Computed values

rhombohedral Ba4Pt2Br [R-3m]; r²SCAN+rVV10; width of hyperbolic range 0.22 eV; mean interband ε2 from 800 to 2500 nm 15
TcO3F [P21/c]; r²SCAN+rVV10; mean Bader basin volume (Tc) 9.0 Å³; mean Bader basin volume (O) 14.5 Å³; mean Bader basin volume (F) 12.5 Å³
Na2Cu2B12O21 [C2/c]; r²SCAN; elastic constant (C46) 5.0 GPa
orthorhombic K4Au2SbAs [Amm2]; r²SCAN+rVV10; energy of formation -0.6 eV per atom
triclinic C14H12N2O8 [P-1]; HSE; computed least direct gap 3.39 eV; computed band gap with spin-orbit coupling 3.39 eV
monoclinic Rb2Ba2UO6 [C2/m]; r²SCAN shifted to the HSE06 gap; onset of direct absorption at 1 per μm 4.74 eV; computed onset above band gap 0.61 eV; onset of direct absorption at 10 per μm 5.13 eV; direct absorption at 589 nm 0.00 per μm; efficiency of an ideal solar cell 0.5 μm thick by direct absorption 0.0 %
triclinic Fe10O11F9 [P1]; r²SCAN+U; energy of formation -2.0 eV per atom
orthorhombic Mg4AuSn2 [Cmmm]; r²SCAN; width of hyperbolic range 0.00 eV; mean interband ε2 from 800 to 2500 nm 50
orthorhombic C3H9N3O2 [P2_12_12_1]; r²SCAN+rVV10; energy of formation -0.5 eV per atom
triclinic C24H24MnN6O8S2 [P-1]; r²SCAN+rVV10; net moment 0.1 μB per atom
trigonal BiNiAtO6 [P-31c]; HSE; computed band gap 1.2 eV
cubic Ra2CeAmO6 [Fm-3m]; HSE; computed least direct gap 2.68 eV
SrRh4P2 [P42/mnm]; r²SCAN; colour CIELAB (L*) 84; colour CIELAB (a*) -2; colour CIELAB (b*) 3; colour CIELAB (C*) 4
La10Sn3Bi3 [P-62m]; r²SCAN; states at the Fermi level 0.59 per eV per atom
monoclinic CuRuTeO6 [C2/c]; HSE; computed band gap 1.0 eV
triclinic AcPd4H6 [P1]; r²SCAN; mean Bader basin volume (Ac) 24.2 Å³; mean Bader basin volume (Pd) 18.2 Å³; mean Bader basin volume (H) 4.5 Å³
monoclinic BaSr2Sn3O9 [C2]; r²SCAN; volume 14 Å³ per atom
La3AmZr4O14 [R-3m]; r²SCAN; electrons per atom (filled shells, La 5d) 1.1; band centre from the valence band top (filled shells, La 5d) -4.17 eV; electrons per atom (filled shells, La 4f) 0.2; band centre from the valence band top (filled shells, La 4f) -3.13 eV; electrons per atom (filled shells, Am 6d) 1.0; band centre from the valence band top (filled shells, Am 6d) -4.20 eV
MgNiZn4 [Pmma]; r²SCAN; resistivity times mean free path along worst axis 12.3 ×10⁻¹⁶ Ω m²
triclinic SrNb(BO3)2 [P-1]; r²SCAN; elastic constant (C24) 10.0 GPa; elastic constant (C25) -11.1 GPa; elastic constant (C26) 11.6 GPa; elastic constant (C34) -1.3 GPa; elastic constant (C35) -1.4 GPa; elastic constant (C36) -2.9 GPa
orthorhombic BiCr2TiO8 [Cmmm]; r²SCAN+U; electrons per atom (filled shells, Ti 3d) 1.8; band centre from the Fermi level (filled shells, Ti 3d) -4.16 eV; electrons per atom (filled shells, O 2p) 4.9; band centre from the Fermi level (filled shells, O 2p) -3.46 eV
Zn12InAl6 [R-3m]; r²SCAN; interband ε2 (3 eV) 7.8; interband ε2 (5 eV) 1.8
Ti2VZnC [P4/mmm]; r²SCAN; electrons per atom (filled shells, C 2p) 3.5; band centre from the Fermi level (filled shells, C 2p) -3.89 eV
monoclinic CoNi [C2]; r²SCAN; elastic constant (C46) 3.3 GPa
Tl3In4GaI8 [R-3m]; r²SCAN+rVV10; mean Bader basin volume (Tl) 33.2 Å³; mean Bader basin volume (In) 32.1 Å³; mean Bader basin volume (Ga) 26.6 Å³; mean Bader basin volume (I) 49.2 Å³
TiCuP2 [P4/nmm]; r²SCAN; mean interband ε2 from 800 to 2500 nm 24
Ba2IrO5 [Pnma]; r²SCAN; gap slope with pressure -11.4 meV/GPa; computed gap slope with log volume 1.01 eV; log moment slope with log volume 0.24; hydrostatic bulk modulus 88.7 GPa
orthorhombic Hf2PdPt [Amm2]; r²SCAN; width of hyperbolic range 0.00 eV; mean interband ε2 from 800 to 2500 nm 41
NiHfTe [Cmcm]; r²SCAN+rVV10; states at Fermi level with spin-orbit coupling 0.51 per eV per atom
tetragonal Rb3Nb(O2)4 [I-42m]; r²SCAN; mean Bader charge (Rb) 0.89 e; mean Bader charge (Nb) 2.76 e; mean Bader charge (O) -0.68 e
monoclinic Y2IrSn [P2_1/m]; r²SCAN; absorption of a small sphere in water (400 to 700 nm) 17 μm²/μm³; absorption of a small sphere in water (700 to 1350 nm) 5.7 μm²/μm³
triclinic C8H10Br2N6O2Zn [P-1]; r²SCAN+rVV10; volume 11 Å³ per atom